First-principles data

Compound	Symmetry	Case	Functional	Remark	Result
monoclinic HfO2	P21/c	Nb on Hf's site next to interstitial N, charge +1, spin 1/2, about C1 symmetry, nucleus: Nb with 7 O at 1.98 to 2.29 Å and 1 N at 2.09 Å, part of the defect, 2.09 Å from the atom with the most spin	r2SCAN on HSE06 geometries	not checked against measurements; this charge is never the stable one; the sign means little, as η is near 1	⁹³Nb quadrupolar coupling constant (C$_Q$) 63.9 MHz
titanium substituted for nickel at the coincidence-site-lattice (CSL) interface of NiAl(110) and Ru(0001)	-	substituting on the most compressed Ni site, one solute atom per 0.93 nm², matched at 8:15 surface cells, rotated by 30°, Ru strained by -0.2% and -2.2%	r²SCAN	not checked against measurements; an idealized interface, with no sites tried inside the Ru	segregation energy from substitutional solution in the NiAl bulk (negative when the solute is bound) -0.20 eV
amorphous indium gallium zinc oxide with an atomic ratio of In:Ga:Zn = 1:1:2	-	O atom (bonded to 3 In and 1 Zn; 2.97 Å from the defect) at an O vacancy with one H 4.3 Å away (charge -1; as H on metal; the missing O was bonded to 2 In and 2 Zn; the metals nearest to the vacant site are In at 1.7 Å, Zn at 1.9 Å, Zn at 2.0 Å, Zn at 2.6 Å and Zn at 3.3 Å)	LAK on r2SCAN geometries	such values missed their lab check; a learned potential made the glass; it may ionize in a larger cell; metals trap two of the electrons, and in HSE06 such forms are almost never as stable as charge +1; includes a lasting rearrangement of the glass	electric quadrupole coupling constant C_Q of the O-17 nucleus -1.95 MHz
(101)-oriented alpha-cristobalite SiO$_2$ with 4.9 Q3 Si-OH surface sites per nm²	-	band of the Si-O stretch of OH bonded to Si (mixed with the bend of OH bonded to Si; motion of the slab's own bonds; the lower in wavenumber of 2 such; 2 modes per cell) at the reacting site before the step O-SiMe3* + SiH2(NEt2)2 → O-SiH2(NEt2)* + SiMe3(NEt2) (earlier: SiMe3(NMe2) binds at O-H and loses NMe2 as HNMe2), 1.6 nm² cell	rev-vdW-DF2	-	⟨d⟩ of the stretching bonds 1.645 Å
Ca-W co-doped m-ZrO$_2$ (P21/c), 6.25 cat% Ca and 6.25 cat% W	-	stress-free, one quasi-random Zr28Ca2W2O64 cell	HSE06 on r2SCAN+rVV10 geometries	not checked against measurements	calculated band gap (counting any defect levels) 4.0 eV
non-crystalline TiSi$_2$O$_6$	-	one CO2 molecule, at one cell's lowest site, centred 3.05 Å from the nearest atom of the undisturbed glass, closest contact O to O 3.04 Å	rev-vdW-DF2 on r2SCAN+rVV10 geometries	not checked against measurements; a learned potential made the glass; for the intact gas, which may also react with the glass	gas insertion energy E$_{ins}$ (w.r.t. the free gas, negative for binding) -0.45 eV
hydroxylated anatase TiO2(001), with 4.7 terminal OH per nm²	-	C atom (in C4H12NSi; bonded to 3 H and C; one of 2 alike) of the adsorbed product of the step O-H* + SiH2(NEt2)2 → O-SiH2(NEt2)* + HNEt2, coverage 0.78 per nm²	r2SCAN ΔSCF on r2SCAN+rVV10 geometries	its lab check passed, but had no case like this; the real surface's full reconstruction is left out; the product may have lower forms	C 1s BE (vs. E$_{vac}$ of the adsorbate-free surface, one-point calibration to experiment) 289.82 eV
hydroxylated hexagonal La$_2$O$_3$(0001) (10.0 OH/nm²)	-	surface O atom (bonded to H and 2 La, and to Al of the adsorbate; donating an H bond to O; 0.2 Å above the adsorbate-free surface's top heavy atom) beside the adsorbed product of the step O-H* + AlMe2Cl → O-AlMeCl* + CH4, coverage 0.83 per nm²	r2SCAN ΔSCF on r2SCAN+rVV10 geometries	its lab check passed, but had no case like this; one of several forms of this termination; the surface is metastable, as it has a lower form; the product may have lower forms; a little less sure, as it converged slowly	O 1s BE (vs. E$_{vac}$ of the adsorbate-free surface, one-point calibration to experiment) 535.21 eV
(111) surface of TiN with a full oxygen overlayer where the next nitrogen layer would lie and hydrogen on every third oxygen atom	-	C atom (in C2H5Zn; bonded to 2 H, C and Zn) of the adsorbed product of the step O-H* + ZnEt2 → O-ZnEt* + C2H6, coverage 1.08 per nm²	PBEsol ΔSCF on r2SCAN+rVV10 geometries	its lab check passed, but had no case like this; an idealized termination; the product may have lower forms; the hole is probably overscreened in this small cell	BE(C 1s) relative to the Fermi edge with single-line experimental calibration 284.67 eV
a bilayer of GaSe-type GaInS2 (S-In-Ga-S from the bottom) on GaSe-type GaInS2 (S-Ga-In-S from the bottom) in AbbA CbbC stacking	-	sites lettered from the bottom, anions in capitals	r2SCAN+rVV10	not checked against measurements	E$_{VBM}$ relative to the top-surface vacuum level, at k = Γ + 0.21(K − Γ) -6.123 eV; proportion of the valence-band-edge state localised in layer 1 from the bottom 50 %; proportion of the valence-band-edge state localised in layer 2 from the bottom 50 %; conduction band edge at Γ with respect to the vacuum level above the slab -4.118 eV; fraction of the CBM state localized on layer 1 from the bottom 50 %; fraction of the CBM state localized on layer 2 from the bottom 50 %
amorphous oxide of In and Ga in the atomic ratio 1:5	-	O atom (bonded to 3 Ga; 1.98 Å from the defect) at an O vacancy with two H 4.2 and 7.2 Å away (charge +2; as one H on metal and a hydroxyl; the missing O was bonded to 3 Ga; the metals nearest to the vacant site are Ga at 1.9 Å, Ga at 2.2 Å, Ga at 2.3 Å, Ga at 3.0 Å and Ga at 3.0 Å)	r²SCAN	not checked against measurements; a learned potential made the glass; without the cell's charged background, about 0.2 eV higher per unit of positive charge; with the core hole its sign may differ	initial-state O 1s core-level shift (CLS) from the mean O binding energy in the defect-free film 0.78 eV; initial-state O 1s core-level binding energy shift relative to the same atom in the defect-free structure 0.46 eV
H-decorated N_Ge near the (001) Ge–GeO$_2$ interface	-	4.0 Å into the Ge from interface 1	HISS	one site in one model; not checked against measurements	H binding energy at fixed charge state q = 0 (free-atom reference, positive = bound) 3.20 eV; H binding energy at fixed charge state q = -1 (free-atom reference, positive = bound) 2.57 eV; hydrogen binding energy referenced to the free atom for a Fermi level at the germanium valence band edge (positive when bound) 3.20 eV; binding energy E$_b$ with respect to a free H atom (E$_F$ at Ge mid-gap, E$_b$ > 0 if bound) 2.99 eV; energy gained on binding a free hydrogen atom when the Fermi level lies at the conduction band minimum of germanium 2.84 eV
3C-silicon carbide	-	Y$_\text{Si}$, charge -1	PBEsol (partly with r2SCAN force constants) + T-matrix	not checked against measurements; the defect's scattering is probably a little low; a charged defect's resonance can depend on the cell's size; from a small supercell, whose images affect the defect strongly	lowest resonance frequency of phonon scattering from scattering phase shifts, sharp and broad resonances alike 4.0 THz
monoclinic ZrO2	P21/c	C on O's site next to Hf on Zr's site, charge +3, spin 1/2, on the O site with 3 Zr at a mean 2.09 Å, about C1 symmetry, nucleus: Zr with 7 O at 2.09 to 2.23 Å, 2.92 Å from the atom with the most spin	HSE	the isotropic part is numerically unsure by about 3 MHz; the isotropic part lacks core polarization	isotropic ⁹¹Zr HFCC -8.43 MHz
ZnS (zinc sulphide)	F$\bar{4}$3m	In substituting for Zn at an intrinsic stacking fault (ISF) on (111), charge +1	r²SCAN	-	Bader charge of In at the site nearest the fault plane 1.37 e; nearest-neighbor distance of In on the site nearest the fault plane 2.463 Å; Q$_{Bader}$(In), far from the fault 1.36 e; nearest-neighbor distance of In far from the fault 2.462 Å
Al$_2$O$_3$ on arsenic-terminated (001) GaAs	-	As atom (bonded to 1 As at 2.48 Å, 2 Ga at 2.49 to 2.52 Å and 1 Al at 2.77 Å; 0.0 Å from the defect's centre; 1.0 Å into the GaAs from the interface) at an As dangling bond (backed by two Ga and one Al) (charge +1; 1.0 Å into the GaAs from the interface) in a stack	PBEsol ΔSCF on HSE06 geometries	atoms' shifts narrowly missed their lab check; one small model of the interface	ΔE$_B$(As 3d) relative to the same atom in the defect-free system 0.40 eV; As 3d core-level shift in the initial-state approximation, with respect to the same atom in the absence of the defect 0.68 eV; contribution of final-state screening to the arsenic 3d XPS shift compared with the same atom without the defect -0.28 eV